* gaseous SiCl3(StBu), name: (tert-butanethiolato)trichlorosilane: ωB97M-V//ωB97X-D3(BJ) (remark: not checked against measurements) first vertical ionization energy 9.42 eV, adiabatic ionization energy 9.01 eV, AEA (anion consists of loosely bound fragments) 1.10 eV, vertical electron detachment energy of the weakly bound anionic fragment complex 3.54 eV
* reaction Rh(hfac)(CO)* → Rh(hfac)* + CO* on Rh(211), hfac: hexafluoroacetylacetonate: r2SCAN+rVV10//rev-vdW-DF2 (remark: this method puts whole depositions too far uphill; the slab's lower magnetic state isn't used) reaction energy at infinite separation of the adsorbed species -0.20 eV
* SiOCH model surface of methylated a-SiO2 (2.8 Si-CH3/nm², 1.4 OH/nm²), reaction [CHO2]* + Ru(EtCp)2 → EtCp* + [CHO2]Ru(EtCp) (Ru(EtCp)2 = bis(ethylcyclopentadienyl)ruthenium) at a full inhibitor layer of HCOOH (bound by HCOOH + OH* → CHO2* + H2O; 1.4 per nm²), 1.45 nm² cell, gas at 10 Pa: transition-state theory on ωB97M-V//r2SCAN+rVV10 (remark: not checked against measurements; from a constrained structure, not a true saddle; one patch of a glass that a learned potential made; the slab may have a lower form; with estimated vibrations) Arrhenius activation energy at 250 °C, relative to the adsorbed state 3.57 eV, common logarithm of the forward reaction rate coefficient (per second, from the adsorbed state) at 250 °C -21.2, log10(k_rev/s⁻¹) at 250 °C 3.2, decadic logarithm of the reaction probability per incident molecule at 250 °C -33.2
* reaction Ru(acac)3* + H* → Ru(acac)2* + Hacac* on Ru(10-11), Hacac: acetylacetone (enol), acac: acetylacetonate: harmonic transition-state theory on RPBE//rev-vdW-DF2 (remark: close to its periodic image, so may depend on the cell's size; the saddle is only one stage's, and another may be higher; the barrier may be far too high, as the path may not begin at the reactant's lowest pose; DFT didn't follow the whole path) base-10 logarithm of the per-site forward rate constant in s⁻¹ at 200 °C and unit coverages -2.3, base-10 logarithm of the per-site forward rate constant in s⁻¹ at 300 °C and unit coverages 0.5, base-10 logarithm of the per-site forward rate constant in s⁻¹ at 400 °C and unit coverages 2.5, 300 °C reverse rate constant per site at unit coverages, log10(k/s⁻¹) 3.9
* bare Co(0001), reaction Ru(tmm)(CO)3 → Ru(tmm)(CO)2* + CO* (Ru(tmm)(CO)3 = tricarbonyl(trimethylenemethane)ruthenium) at a full inhibitor layer of aniline (bound by aniline → C6H6N* + ½ H2; 2.0 per nm²), less one molecule per cell,, 1.47 nm² cell, gas at 10 Pa: transition-state theory on optB88-vdW//r2SCAN+rVV10 (remark: not checked against measurements; from a constrained structure, not a true saddle; with estimated vibrations) decadic logarithm of the reaction probability per incident molecule at 250 °C 0.0
* gas-phase dissociative electron attachment e⁻ + As(OEt) → As + OEt⁻: PBE0-D3(BJ)//ωB97X-D3(BJ) (remark: not checked against measurements) 0 K thermochemical threshold energy 1.16 eV
* elementary step CH2NH2* → CH2* + NH2* on θ-CuAl2(001) with Al termination: optB88-vdW//rev-vdW-DF2 (remark: not checked against measurements) reaction energy at infinite separation of the adsorbed species -1.33 eV
* 4H-SiC (0001) surface with all dangling bonds capped by H, reaction NH3(g) + H* → NH2* + H2(g) (exchange with a surface group; the two bonds swap partners) at a surface Si atom, 0.98 nm² cell: ωB97M-V//r2SCAN+rVV10 with a CCSD(T) cluster correction (remark: not checked against measurements) activation barrier relative to the adsorbed state 1.71 eV, ΔE_TS with reactants at infinite separation as reference 1.59 eV, reverse barrier from the adsorbed products 2.17 eV, overall reaction barrier, maximum energy rise from any state to a subsequent state, including product desorption 1.71 eV
* pristine tungsten (110) substrate, surface W atom (bonded to 10 W, and to O of the adsorbate; 0.1 Å above the adsorbate-free surface's top heavy atom; one of 2 alike) beside intact adsorbed Mo(CO)6, coverage 0.88 per nm²: PBEsol ΔSCF on r2SCAN+rVV10 geometries (remark: its lab check passed, but had no case like this; at best metastable, as a reacted form is lower) W 4f7/2 core-electron binding energy (CEBE) from E_F on a scale anchored to one measured line 31.37 eV, W 4f7/2 binding energy shift relative to the substrate peak -0.02 eV
* initially bare NiAl(110), after adsorbing 1.1 S per nm², 0.92 nm² cell: r2SCAN+rVV10 (remark: from a provisional projection) mean S-Ni ICOHP (added S bonded to 2 Al and 2 Ni) -1.79 eV, mean S-Ni bond order ICOBI (added S bonded to 2 Al and 2 Ni) 0.27, mean S-Al ICOHP (added S bonded to 2 Al and 2 Ni) -4.30 eV, mean S-Al bond order ICOBI (added S bonded to 2 Al and 2 Ni) 0.60
* amorphous form of In2O3, O atom (bonded to 4 In; 3.05 Å from the defect) at interstitial H (charge -1; as a hydroxyl; nearest metals In at 2.6 Å, In at 2.6 Å, In at 2.8 Å, In at 2.9 Å and In at 3.0 Å): HSE06 on r2SCAN geometries (remark: such values missed their lab check; a learned potential made the glass; it may ionize in a larger cell; metals trap two of the electrons, and in HSE06 such forms are almost never as stable as charge +1; includes a lasting rearrangement of the glass) ¹⁷O quadrupolar coupling constant C_Q -1.14 MHz
* amorphous form of InGaZnO4, In atom (bonded to 6 O; to 5 O without the defect; 3.59 Å from the defect) at interstitial H (charge -1; as H on metal; nearest metals In at 1.8 Å, Zn at 2.0 Å, Ga at 2.9 Å, Ga at 3.0 Å and Ga at 3.2 Å): r²SCAN (remark: not checked against measurements; a learned potential made the glass; usually not the lowest form at this charge; includes a lasting rearrangement of the glass; without the cell's charged background, about 0.2 eV higher per unit of positive charge; with the core hole its sign may differ) In 1s binding energy shift in the initial-state approximation, relative to the In mean in the pristine film 0.28 eV, In 1s BE shift (initial state only, same atom, defective minus pristine) 0.26 eV